Calculated properties

Calculations on YLa<sub>3</sub>TlNa<sub>3</sub>Se<sub>8</sub> in R-3m with an optimally tuned hybrid (PBE-based) yield a tuned percentage of short-range HF exchange of 34.7 % and a second central moment of the Wannier function used in the tuning procedure of 3.85 Å².
With an optimally tuned hybrid (PBE-based), we obtain for InLaSrS<sub>4</sub> in Pnma a tuned percentage of short-range HF exchange of 27.5 % and a second central moment of the Wannier function used in the tuning procedure of 2.33 Å².
Calculations on In<sub>2</sub>Ba<sub>6</sub>O<sub>9</sub> in I4/m with an optimally tuned hybrid (PBE-based) yield a tuned percentage of short-range HF exchange of 22.6 % and a second central moment of the Wannier function used in the tuning procedure of 1.83 Å².
Calculations on β-trilithium tantalate in C2/c with an optimally tuned hybrid (PBE-based) yield a tuned percentage of short-range HF exchange of 28.4 % and a second central moment of the Wannier function used in the tuning procedure of 1.01 Å².
Calculations on marcasite-type ruthenium diarsenide in Pnnm with an optimally tuned hybrid (PBE-based) yield a tuned percentage of short-range HF exchange of 9.5 % and a second central moment of the Wannier function used in the tuning procedure of 4.89 Å².
Calculations on LiSr3CdAsS3 in R3m with an optimally tuned hybrid (PBE-based) yield a tuned percentage of short-range HF exchange of 28.7 % and a second central moment of the Wannier function used in the tuning procedure of 3.46 Å².
With an optimally tuned hybrid (PBE-based), we obtain for B4AsP3 in I-42m a tuned percentage of short-range HF exchange of 22.3 % and a second central moment of the Wannier function used in the tuning procedure of 2.73 Å².
With an optimally tuned hybrid (PBE-based), we obtain for SrGeN<sub>2</sub> in I-42d a tuned percentage of short-range HF exchange of 19.6 % and a second central moment of the Wannier function used in the tuning procedure of 1.83 Å².
With an optimally tuned hybrid (PBE-based), we obtain for In<sub>8</sub>SeS<sub>5</sub>Cl<sub>6</sub> in P31m a tuned percentage of short-range HF exchange of 31.0 % and a second central moment of the Wannier function used in the tuning procedure of 2.91 Å².
Calculations on Zn<sub>3</sub>Cs<sub>2</sub>S<sub>4</sub> in Ibam with an optimally tuned hybrid (PBE-based) yield a tuned percentage of short-range HF exchange of 31.4 % and a second central moment of the Wannier function used in the tuning procedure of 2.82 Å².
With an optimally tuned hybrid (PBE-based), we obtain for ordered InTe<sub>0.5</sub>Se<sub>2.5</sub> in R3m a tuned percentage of short-range HF exchange of 28.1 % and a second central moment of the Wannier function used in the tuning procedure of 2.80 Å².
Calculations on InAcO<sub>3</sub> in Pnma with an optimally tuned hybrid (PBE-based) yield a tuned percentage of short-range HF exchange of 23.3 % and a second central moment of the Wannier function used in the tuning procedure of 1.51 Å².
With an optimally tuned hybrid (PBE-based), we obtain for ordered ZnSe<sub>0.5</sub>S<sub>0.5</sub> in P-4m2 a tuned percentage of short-range HF exchange of 33.6 % and a second central moment of the Wannier function used in the tuning procedure of 3.10 Å².
With an optimally tuned hybrid (PBE-based), we obtain for hexagonal GaYO<sub>3</sub> in P6<sub>3</sub>cm a tuned percentage of short-range HF exchange of 25.3 % and a second central moment of the Wannier function used in the tuning procedure of 1.05 Å².
Calculations on HfZnN<sub>2</sub> in P3m1 with an optimally tuned hybrid (PBE-based) yield a tuned percentage of short-range HF exchange of 19.2 % and a second central moment of the Wannier function used in the tuning procedure of 1.80 Å².
Calculations on BaSO4 in Pnma with an optimally tuned hybrid (PBE-based) yield a tuned percentage of short-range HF exchange of 40.2 % and a second central moment of the Wannier function used in the tuning procedure of 3.13 Å².
With an optimally tuned hybrid (PBE-based), we obtain for ilmenite cadmium metastannate in R-3 a tuned percentage of short-range HF exchange of 23.4 % and a second central moment of the Wannier function used in the tuning procedure of 0.99 Å².
With an optimally tuned hybrid (PBE-based), we obtain for IrIn<sub>15</sub>Si<sub>8</sub>O<sub>40</sub> in P2 a tuned percentage of short-range HF exchange of 25.0 % and a second central moment of the Wannier function used in the tuning procedure of 2.77 Å².
With an optimally tuned hybrid (PBE-based), we obtain for VCu<sub>2</sub>CsSe<sub>4</sub> in Ama2 a tuned percentage of short-range HF exchange of 24.4 % and a second central moment of the Wannier function used in the tuning procedure of 2.72 Å².
With an optimally tuned hybrid (PBE-based), we obtain for GeSeS in C2/c a tuned percentage of short-range HF exchange of 33.5 % and a second central moment of the Wannier function used in the tuning procedure of 2.18 Å².
With an optimally tuned hybrid (PBE-based), we obtain for ordered In<sub>1.5</sub>Ga<sub>0.5</sub>O<sub>3</sub> in Ia-3 a tuned percentage of short-range HF exchange of 22.6 % and a second central moment of the Wannier function used in the tuning procedure of 1.39 Å².
Calculations on ordered Mg<sub>0.25</sub>Zn<sub>0.75</sub>O in Cmcm with an optimally tuned hybrid (PBE-based) yield a tuned percentage of short-range HF exchange of 29.4 % and a second central moment of the Wannier function used in the tuning procedure of 0.95 Å².
Calculations on 1T-HfSe2 in P-3m1 with an optimally tuned hybrid (PBE-based) yield a tuned percentage of short-range HF exchange of 30.5 % and a second central moment of the Wannier function used in the tuning procedure of 2.66 Å².
Calculations on ZrMgN<sub>2</sub> in I4<sub>1</sub>/amd with an optimally tuned hybrid (PBE-based) yield a tuned percentage of short-range HF exchange of 16.6 % and a second central moment of the Wannier function used in the tuning procedure of 1.98 Å².